Ge(100)-(2×1), with one SH and one H on each dimer, and every SH on the same side of the row, C atom (in C6H18HfN3; bonded to 3 H and N; one of 6 alike) of the adsorbed product of the step S-H* + Hf(NMe2)4 → S-Hf(NMe2)3* + HNMe2, coverage 0.78 per nm² by r2SCAN+rVV10 (remark: the product may have lower forms) => minimum C–H bond length 1.09 Å, longest C–H bond length 1.10 Å, r(C-N) 1.44 Å, vertical distance above the highest heavy atom of the adsorbate-free surface 4.4 Å
amorphous InGaZnO4 bearing 6.9 OH groups per square nanometer, C atom (in C4H12N2Zr; bonded to 3 H and N; one of 4 alike) of the adsorbed product of the step O-H* + O-Zr(NMe2)3* → (O)2Zr(NMe2)2* + HNMe2 (earlier: Zr(NMe2)4 binds at O-H and loses NMe2 as HNMe2), areal coverage of 0.86 per square nanometer by r2SCAN+rVV10 (remark: one small patch, and a learned potential made the glass; the surface is metastable, as it has a lower form; the product may have lower forms) => minimum C–H bond length 1.09 Å, longest C–H bond length 1.10 Å, r(C-N) 1.45 Å, vertical distance above the highest heavy atom of the adsorbate-free surface 1.5 Å
pristine tantalum (110) substrate, C atom (in C2H4; bonded to 3 H and C) of reacted GaEt3 (split into C2H5Ga (on Ta), C2H5 (on Ta), C2H4 (on Ta) and H (on Ta)), areal coverage of 0.81 per square nanometer by r2SCAN+rVV10 (remark: other products may be lower) => minimum C–H bond length 1.09 Å, longest C–H bond length 1.13 Å, d_C-C 1.51 Å, vertical distance above the highest heavy atom of the adsorbate-free surface 2.6 Å
pristine copper (110) substrate, C atom (in C2H5; bonded to 2 H and C, and to 2 Cu of the surface) of the adsorbed product of the step ZnEt2 → ZnEt* + Et*, areal coverage of 0.93 per square nanometer by r2SCAN+rVV10 (remark: the product may have lower forms) => minimum C–H bond length 1.10 Å, longest C–H bond length 1.11 Å, d_C-C 1.53 Å, shortest C–Cu bond length to the surface 2.06 Å, distance from C to the farthest surface Cu atom bonded to it 2.13 Å, vertical distance above the highest heavy atom of the adsorbate-free surface 1.8 Å
bare Pd(111), C atom (in C6H18N3Ti; bonded to 3 H and N; one of 6 alike) of the adsorbed product of the step Ti(NMe2)4 → Ti(NMe2)3* + NMe2*, coverage 0.95 per nm² by r2SCAN+rVV10 (remark: the product may have lower forms) => minimum C–H bond length 1.09 Å, longest C–H bond length 1.10 Å, r(C-N) 1.46 Å, vertical distance above the highest heavy atom of the adsorbate-free surface 3.0 Å